Computed values

SrCaLa2Pt8 in C2/m by vdW-DF2 → N(E) within ~0.4 eV of EF 0.605 states/eV per atom, mixing energy relative to CaLaPt4 and SrLaPt4 in the Immm structure 3.193 meV/atom
PdPtIn2 in Immm by r²SCAN → N(E) within ~0.4 eV of EF 0.321 states/eV per atom
B5AlAs2Sb4 in P3m1 by TASK → N(E) within ~0.4 eV of EF 0.117 states/eV per atom
Fe6InPb5 in Imm2 by HISS → N(E) within ~0.4 eV of EF 0.283 states/eV per atom, DOS spin polarization near EF 9.00 %, largest local spin magnetic moment μ_spin 3.082 Bohr magnetons
ordered Mg0.75Zn1.25Ge in P-43m by r²SCAN → N(E) within ~0.4 eV of EF 0.120 states/eV per atom, highest Γ-point phonon frequency of the simulation cell 274.8 1/cm
InAl5N4P2 in P3m1 by rev-vdW-DF2 → N(E) within ~0.4 eV of EF 0.120 states/eV per atom
Ta2Rh2In in I4/mmm by r²SCAN+rVV10 → N(E) within ~0.4 eV of EF 0.626 states/eV per atom
VMo2TaS8 in Pmm2, +1.5% shear strain between [010] and [100] by r²SCAN+rVV10+SOC → N(E) within ~0.4 eV of EF 0.463 states/eV per atom
Zn2CdGe3As6 in C2 by HSE06 → N(E) within ~0.4 eV of EF 0.049 states/eV per atom
In2AlGaSe4 in I-42m by SCAN+rVV10 → N(E) within ~0.4 eV of EF 0.117 states/eV per atom, mixing energy relative to InGaSe2 and InAlSe2 in the I4/mcm structure 0.893 meV/atom
NbSe2 in R-3m by LDA → N(E) within ~0.4 eV of EF 0.525 states/eV per atom
SrMgAg2In2 in C2/m by r²SCAN → N(E) within ~0.4 eV of EF 0.385 states/eV per atom
FeS in P63/mmc by rSCAN → N(E) within ~0.4 eV of EF 0.888 states/eV per atom
Ga5Al3N7As in P3m1 by AM05 → N(E) within ~0.4 eV of EF 0.118 states/eV per atom
MgRhN in P42/mmc by AM05 → N(E) within ~0.4 eV of EF 0.362 states/eV per atom
In2Al5N4As3 in R3m by AM05 → N(E) within ~0.4 eV of EF 0.227 states/eV per atom
AuCu4Sn3 in Pmm2 by HISS+SOC → N(E) within ~0.4 eV of EF 0.315 states/eV per atom
Fe6MnPdB4 in Amm2 by r²SCAN+rVV10 → N(E) within ~0.4 eV of EF 0.487 states/eV per atom, DOS spin polarization near EF -36.74 %, largest local spin magnetic moment μ_spin 2.747 Bohr magnetons
ordered Sn0.25Ge1.75C in C2 by PBEsol → N(E) within ~0.4 eV of EF 0.268 states/eV per atom, highest Γ-point phonon frequency of the simulation cell 662.6 1/cm
ordered Sn0.25Ge0.75C2 in P3m1 by r²SCAN → N(E) within ~0.4 eV of EF 0.050 states/eV per atom
Nb2Ni in Fmmm by r²SCAN → N(E) within ~0.4 eV of EF 0.834 states/eV per atom, highest Γ-point phonon frequency of the simulation cell 257.8 1/cm
InSnSb in P3m1 by PBEsol+D3(BJ) → N(E) within ~0.4 eV of EF 0.370 states/eV per atom
Pd2Cd5Au in Cmmm by PBEsol → N(E) within ~0.4 eV of EF 0.331 states/eV per atom, highest Γ-point phonon frequency of the simulation cell 176.5 1/cm
LiYAl4 in P-3m1 by PBEsol → N(E) within ~0.4 eV of EF 0.424 states/eV per atom, Voigt–Reuss–Hill shear modulus 39.76 GPa, E_Hill 99.18 GPa, elastic tensor component C11 135.6 GPa, elastic tensor component C12 36.55 GPa, elastic tensor component C13 32.64 GPa